We ran DFT-r2SCAN on Zr4MoGa3 [I4/mcm, No. 140] and found that its formation energy is -0.54 eV/atom.
We ran DFT-PBEsol on a zirconium substitutional on vanadium in TaVSi2As2 [P4mm, No. 99] (1 out of 4) and found that its unit-cell parameter a is 3.450 angstrom, its length of lattice vector c is 7.747 angstrom, its mean dopant-site bond length (CN = 9) is 2.683 angstrom and its ΔV_atom/V_atom is 3.052 %.
When a neutral hydrogen interstitial in Zr2TiPdNi3As4 [P1, No. 1] (relative to the pure elements, supercell of 33 atoms) is calculated with DFT-HSE06 (remark: doubtful: it includes the strain energy of another functional's geometry), the E_form is 0.66 eV.
We ran DFT-r2SCAN on a neutral hafnium-site vacancy (next to 2 C and 4 N) in Hf3ZrC2N2 [C2/m, No. 12] (supercell of 32 atoms) and found that its DOS near E_F (about ±0.4 eV) is 0.161 states/eV per atom.